Computed values

Task: estimate the GGA-PBEsol result for the band of the Hf-O stretch of O bonded to Hf and Zn (mixed with the motion of the slab's own bonds; one mode per cell) at the reacting site after the step Zn-O-H* + Hf(NMe2)4 → Zn-O-Hf(NMe2)3* + HNMe2 (earlier: ZnMe2 binds at O-H and loses Me as CH4, then H2O replaces the grafted group's Me with OH, releasing CH4) on α-cristobalite SiO2(101) surface with 4.9 single silanol groups per nm² (slab model with a cell area of 1.6 nm²) (remark: such values missed their lab check in r2SCAN+rVV10; the product may have lower forms; less sure, as it couples to atoms that were held).
Answer: vibrational frequency in the harmonic approximation 725 cm^-1